DFT results

## Ba2CaReO6 (space group #87), vanadium-on-Re substitution, 1 in 4
r2SCAN meta-GGA results
substitution energy: -2.76 eV

## Ti3Mo4RuN8 (space group #8), neutral point defect V_N (site 5 of 8), 32-atom cell, from the pure elements
HSE06 hybrid DFT results
remark: doubtful: it includes the strain energy of another functional's geometry
defect formation energy: 2.95 eV

## BaSrMg4Ti4O14 (space group #8)
HSE06 hybrid DFT results
volume: 11.5 Å³ per atom

## Ti6CoRu7Al2 (space group #5)
DFT (PBEsol) results
volume: 13.7 Å³ per atom